Simulation summary

reaction Al(CH3CH(CH2)CH3)3* → Al(CH3CH(CH2)CH3)2* + CH3CH(CH2)CH3* on Al-terminated θ-CuAl2(001) precovered with 5.5 I per nm², in-plane cell area 1.83 nm² by harmonic transition-state theory on RPBE//rev-vdW-DF2 (remark: it may split as it lands; the surface itself rearranges; the layer rearranges into a higher form than its reference, and a lower one may exist; the search may have missed a lower arrangement of the layer; only an estimate, as no saddle converged; may be too fast, as any rise to the separated fragments isn't counted; the reactant is unbound in this method, so this means little) → lg(k_fwd/s⁻¹) at 200 °C -4.4, lg(k_fwd/s⁻¹) at 300 °C -1.7, lg(k_fwd/s⁻¹) at 400 °C 0.2
reaction MoCp(CO)* → Mo(CO)* + (Cp)* on Mo(111) by harmonic transition-state theory on rev-vdW-DF2 (remark: this method missed its lab check on barriers; an adsorbate's ring lies on the surface, and has nearly left its metal) → lg(k_fwd/s⁻¹) at 200 °C 5.7, lg(k_fwd/s⁻¹) at 300 °C 7.0, lg(k_fwd/s⁻¹) at 400 °C 7.8
dissociation of adsorbed Al(CH₃)₃ into adsorbed Al(CH₃)₂ and adsorbed CH₃ on Rh(111) bearing 1.9 acetylacetonate ligands per nm², 1.57 nm² cell, acac: acetylacetonate by harmonic transition-state theory on RPBE//rev-vdW-DF2 (remark: an adsorbed state may be short-lived; may be too fast, as any rise to the separated fragments isn't counted) → lg(k_fwd/s⁻¹) at 200 °C 12.2, lg(k_fwd/s⁻¹) at 300 °C 12.3, lg(k_fwd/s⁻¹) at 400 °C 12.4
decomposition of chemisorbed or physisorbed CH₃CH to surface-bound CH₂CH and H on Si/Ti-terminated Ti₅Si₃(0001) by harmonic transition-state theory on optB88-vdW//rev-vdW-DF2 (remark: the same calculation in rev-vdW-DF2 missed its lab check on barriers; the program warned about an electronic state) → lg(k_fwd/s⁻¹) at 200 °C 5.5, lg(k_fwd/s⁻¹) at 300 °C 6.8, lg(k_fwd/s⁻¹) at 400 °C 7.7, common logarithm of the rate constant of the back reaction in s⁻¹ per site, at 300 °C and unit coverages -2.5
Hf(NH₃)Cl₄* fragmentation step giving HfCl₄* + NH₃* on a HfN(100) slab with an Hf/N mixed termination by harmonic transition-state theory on RPBE//rev-vdW-DF2 (remark: no saddle was found on the path) → lg(k_fwd/s⁻¹) at 200 °C 8.4, lg(k_fwd/s⁻¹) at 300 °C 9.9, lg(k_fwd/s⁻¹) at 400 °C 11.0, common logarithm of the rate constant of the back reaction in s⁻¹ per site, at 300 °C and unit coverages 11.3
the reaction SiClCH3* → SiCH3* + Cl* on Si-terminated Mo5Si3(110) by harmonic transition-state theory on RPBE//rev-vdW-DF2 → lg(k_fwd/s⁻¹) at 200 °C 4.0, lg(k_fwd/s⁻¹) at 300 °C 5.6, lg(k_fwd/s⁻¹) at 400 °C 6.7, common logarithm of the rate constant of the back reaction in s⁻¹ per site, at 300 °C and unit coverages 3.3
reaction IrCp(CO)2* + O* → IrCp(CO)* + CO2* on Ir(111) precovered with 5.0 O per nm², in-plane cell area 1.61 nm² by harmonic transition-state theory on RPBE//rev-vdW-DF2 (remark: an adsorbate's ring lies on the surface, and has nearly left its metal; may be too fast, as any rise to the separated fragments isn't counted) → lg(k_f/s⁻¹) at 200 °C, site-normalised, unit coverages -3.3, lg(k_f/s⁻¹) at 300 °C, site-normalised, unit coverages -0.3, lg(k_f/s⁻¹) at 400 °C, site-normalised, unit coverages 1.8
reaction Ni(dmap)2* → Ni(dmap)* + dmap* on Ni/Si-terminated NiSi(111) precovered with 13.0 Si per nm², 1.54 nm² cell, dmap: 1-dimethylamino-2-propoxide by harmonic transition-state theory on rev-vdW-DF2 (remark: this method missed its lab check on clean surfaces' barriers; the search may have missed a lower arrangement of the layer) → lg(k_fwd/s⁻¹) at 200 °C 11.8, lg(k_fwd/s⁻¹) at 300 °C 12.0, lg(k_fwd/s⁻¹) at 400 °C 12.1, log10 of the reaction probability per gas-surface collision at 300 °C 0.0